- TePBr [P3m1]: RPA@r2SCAN heat of formation -0.09 eV/atom
- ScAgS2 [R-3m, No. 166]: PET-OMAD-S (machine-learned potential) heat of formation -1.22 eV/atom
- NaLi3Be2Te3S [Cm, No. 8]: r²SCAN heat of formation -0.92 eV/atom
- Mg2GeSi [Amm2, No. 38]: r2SCAN-L heat of formation -0.01 eV/atom
- LiBSe2 [I-42d]: PET-OMat-S+D3(BJ) (machine-learned potential) heat of formation -0.58 eV/atom
- VNO2F6 [Cmmm, No. 65]: r2SCAN+D3(BJ) heat of formation -2.01 eV/atom
- KNaNb2O6 (NKN) [Pm, No. 6]: MACE-MPA-0 (machine-learned potential) (remark: doubtful) heat of formation -2.59 eV/atom
- CuGaGe [P4/nmm, No. 129]: PET-MAD-S 1.6 (machine-learned potential) heat of formation 0.04 eV/atom
- B2Al4N3As3 [P3m1]: HSE06 heat of formation -0.30 eV/atom
- Ti4C3Si [Pmm2, No. 25]: HSE06 heat of formation -0.35 eV/atom
- MgTiN2 [I41/amd, No. 141]: HSE06 heat of formation -1.41 eV/atom
- Sn2Ge3Se6 [C2, No. 5]: r2SCAN+rVV10 (remark: doubtful: it includes the strain energy of another functional's geometry) heat of formation -0.27 eV/atom